Calculated properties

formula  case  method  remark  result
clean Ge(111)-(2×2) with adatoms  neutral B atom on Ge's site, 1.66 nm² surface cell  RPBE//r²SCAN+rVV10  r2SCAN+rVV10 missed its lab check  segregation energy from the sixth atomic layer to an adatom's place (negative if favourable) 1.29 eV; segregation energy from the sixth atomic layer to the top atomic layer (a site that bears an adatom) (negative if favourable) 1.02 eV; segregation energy from the sixth atomic layer to the top atomic layer (a threefold site) (negative if favourable) 0.56 eV; segregation energy from the 6th to the 2nd atomic layer, negative if favorable -0.07 eV; E(layer 3) − E(layer 6) -0.20 eV
clean (2×2)-reconstructed GaN(000-1) with gallium adatoms  neutral B atom on Ga's site, 1.05 nm² surface cell  HSE06-D3(BJ)//r²SCAN+rVV10  r2SCAN+rVV10 missed its lab check  segregation energy from the sixth atomic layer to an adatom's place (negative if favourable) -0.87 eV; segregation energy from the 6th to the 2nd atomic layer, negative if favorable -0.92 eV; fourth-layer segregation energy, referenced to the sixth layer, negative if favourable -0.27 eV